Within PBEsol, FeAs [Fm$\bar{3}$m] (remark: not the ground state) is found to have a ΔE$_{f}$ of 0.20 eV/atom. In experiments on FeAs (westerveldite, Pnma), the formation enthalpy is -43.51 kJ/mol (298.15 K).

Within LDA, Ruddlesden-Popper Sr2HfO4 [I4/mmm] (remark: doubtful: it includes the strain energy of another functional's geometry) is found to have a ΔE$_{f}$ of -3.48 eV/atom.

ordered Na$_{0.5}$Li$_{0.5}$GaTe$_{2}$ [P$\bar{4}$2$_{1}$m] was studied in PET-MAD-S 1.6 (machine-learned potential) (remark: doubtful: it relaxed to a cell whose proportions differ from the given one's by over 8%), where its ΔE$_{f}$ equals -0.63 eV/atom.

MoSeTe [R3m] was studied in PBE+D3(BJ), where its ΔE$_{f}$ equals -0.46 eV/atom.

Within PBE, Cd$_{2}$ZnSeTe$_{2}$ [P3m1] is found to have a ΔE$_{f}$ of -0.51 eV/atom.

Within SevenNet-l3i5 (machine-learned potential), ZrNbC$_{2}$ [R$\bar{3}$m] is found to have a ΔE$_{f}$ of -0.73 eV/atom.

GeSSe [P3m1] was studied in r2SCAN (remark: doubtful: it includes the strain energy of another functional's geometry), where its ΔE$_{f}$ equals -0.19 eV/atom.

IrCu [R-3m] was studied in PW91 (remark: doubtful: it includes the strain energy of another functional's geometry), where its ΔE$_{f}$ equals 0.12 eV/atom.

Within PBEsol, Ni$_{2}$CuSn [Pmm2] is found to have a ΔE$_{f}$ of -0.16 eV/atom.

Within PW91, TiFe$_{3}$O$_{6}$ [R3] (remark: doubtful: it includes the strain energy of another functional's geometry) is found to have a ΔE$_{f}$ of -1.71 eV/atom.

CsAuCuCl$_{3}$ [Ama2] was studied in PBE, where its ΔE$_{f}$ equals -0.87 eV/atom.

Sr3Zr3In2N2 [P-4m2] was studied in PET-OMat-S (machine-learned potential), where its ΔE$_{f}$ equals -0.54 eV/atom.

Ga2AlAs3 [I-4m2] was studied in revPBE, where its ΔE$_{f}$ equals -0.41 eV/atom.

Within PBE, ordered In$_{0.5}$Ga$_{0.5}$Sb$_{0.5}$As$_{0.5}$ [P3m1] is found to have a ΔE$_{f}$ of -0.19 eV/atom.

WSeTe [P$\bar{6}$m2] was studied in PBE (remark: doubtful: it includes the strain energy of another functional's geometry), where its ΔE$_{f}$ equals -0.20 eV/atom.

B2 TaRu was studied in PBEsol, where its ΔE$_{f}$ equals -0.26 eV/atom.

Within rVV10, GePS$_{3}$ [Pc] is found to have a ΔE$_{f}$ of -0.38 eV/atom.

Within PBE, WSeO$_{6}$ [Fm$\bar{3}$m] (remark: doubtful: it includes the strain energy of another functional's geometry) is found to have a ΔE$_{f}$ of -1.03 eV/atom.

Within SCAN, InAl2AsBi2 [Cm] (remark: doubtful: it includes the strain energy of another functional's geometry) is found to have a ΔE$_{f}$ of -0.14 eV/atom.

ordered In$_{0.75}$Al$_{0.25}$N [P3m1] was studied in PBE, where its ΔE$_{f}$ equals -0.19 eV/atom.

In$_{2}$O$_{3}$ [Pbca] was studied in SevenNet-0 (machine-learned potential), where its ΔE$_{f}$ equals -1.59 eV/atom. When In2O3 (bixbyite, Ia-3) is measured, the formation enthalpy is -926 kJ/mol, or -1.92 eV/atom.

Within PBE+D3(BJ), CaF2 [P4/mmm] (remark: doubtful: it includes the strain energy of another functional's geometry) is found to have a ΔE$_{f}$ of -3.76 eV/atom. Experiment gives CaF2 (α, Fm-3m) a formation enthalpy of -1220.2 kJ/mol, or -4.2155 eV/atom (298 K).

Within MACE-MPA-0 (machine-learned potential), Mg$_{3}$Cd$_{4}$O$_{7}$ [R3m] is found to have a ΔE$_{f}$ of -1.78 eV/atom.

Within MACE-MPA-0 (machine-learned potential), Pb2CoN2 [I4/mmm] (remark: not the ground state) is found to have a ΔE$_{f}$ of 0.59 eV/atom.

ordered W$_{0.5}$Mo$_{1.5}$IrPt [Pmm2] was studied in PBEsol, where its ΔE$_{f}$ equals -0.35 eV/atom.

InSbAl$_{2}$As$_{4}$ [Pm] was studied in PET-MAD-S 1.6 (machine-learned potential), where its ΔE$_{f}$ equals -0.26 eV/atom.

RhCu [Pmma] was studied in r2SCAN (remark: doubtful: it includes the strain energy of another functional's geometry), where its ΔE$_{f}$ equals 0.10 eV/atom.

Within MACE-MPA-0 (machine-learned potential), YIn$_{2}$BN$_{4}$ [I4/mmm] is found to have a ΔE$_{f}$ of -0.04 eV/atom.

Within r2SCAN+rVV10, Nb$_{2}$O$_{5}$ [I4/mmm] is found to have a ΔE$_{f}$ of -2.71 eV/atom. Experimentally, Nb2O5 (phase not stated) has a formation enthalpy of -463.2 kcal/mol (298 K).

AuAlS$_{2}$ [P$\bar{3}$m1] was studied in MACE-MPA-0 (machine-learned potential), where its ΔE$_{f}$ equals -0.36 eV/atom.

InGaNAs [P3m1] was studied in PET-OMat-S (machine-learned potential), where its ΔE$_{f}$ equals 0.05 eV/atom.

PtNi3Ge2Si2 [Pm] was studied in PBEsol, where its ΔE$_{f}$ equals -0.49 eV/atom.